First-principles data

| compound | case | functional | remark | initial-state Bader charge of Zn (no core hole) [e] | QTAIM charge of Zn in the presence of the core hole, including the hole's charge [e] |
|---|---|---|---|---|---|
| pristine (101̄0)-oriented slab of wurtzite-phase ZnO | surface Zn atom (bonded to 3 O, and to F of the adsorbate; level with the adsorbate-free surface's top heavy atom) beside reacted ClF3 (split into ClF2 (on O and Zn) and F (on Zn)), 0.75 nm⁻² coverage | r2SCAN on r2SCAN+rVV10 geometries | other products may be lower | 1.32 | 1.91 |